Calculated properties

| Crystal | Space group | System | Theory | Result |
|---|---|---|---|---|
| GeSb<sub>2</sub>SeTe<sub>3</sub> | R3m | two-dimensional (2D) nanosheet, 1 monolayer | rev-vdW-DF2 | average nearest-neighbor distance ⟨d<sub>NN</sub>⟩ 2.924 Å; geometric thickness (center to center of the outermost atoms) 10.88 Å; lattice constant a 4.178 Å |
| rock-salt tantalum carbide | - | (001) surface plane, 11.1 Å thick film | PBEsol | average nearest-neighbor distance ⟨d<sub>NN</sub>⟩ 2.171 Å; film thickness (nucleus to nucleus) 9.035 Å; minimum atomic pair distance r<sub>min</sub> 2.095 Å |
| NiZnSe<sub>2</sub> | R-3m | (11-20) surface plane, 3.6 Å thick film | PBE | average nearest-neighbor distance ⟨d<sub>NN</sub>⟩ 2.332 Å; film thickness (nucleus to nucleus) 3.107 Å; minimum atomic pair distance r<sub>min</sub> 2.319 Å |
| iron | - | slab model of the (111) surface, approximately 7 Å thick, with Ni on the outermost Fe sites | PBEsol | average nearest-neighbor distance ⟨d<sub>NN</sub>⟩ 2.350 Å; geometric thickness (center to center of the outermost atoms) 6.212 Å; nearest-neighbour distance from a substitution site to the rest of the slab 2.297 Å |
| L11 PtAg | - | (10-10) surface plane, 5.7 Å thick film | PBE | average nearest-neighbor distance ⟨d<sub>NN</sub>⟩ 2.743 Å; film thickness (nucleus to nucleus) 4.950 Å; minimum atomic pair distance r<sub>min</sub> 2.636 Å |
| HfTiSe<sub>4</sub> | Pc | (010) surface plane, 19.4 Å thick film | PBEsol | average nearest-neighbor distance ⟨d<sub>NN</sub>⟩ 2.562 Å; film thickness (nucleus to nucleus) 18.90 Å; minimum atomic pair distance r<sub>min</sub> 2.456 Å |
| wurtzite GaP | P63mc | (11-20) surface, 15.3 Å film | PBEsol | average nearest-neighbor distance ⟨d<sub>NN</sub>⟩ 2.333 Å; film thickness (nucleus to nucleus) 13.77 Å; minimum atomic pair distance r<sub>min</sub> 2.292 Å |
| Ni2TlS2 | I4/mmm | (101) surface, 7.1 Å film | r²SCAN | average nearest-neighbor distance ⟨d<sub>NN</sub>⟩ 2.301 Å; film thickness (nucleus to nucleus) 6.269 Å; minimum atomic pair distance r<sub>min</sub> 2.093 Å |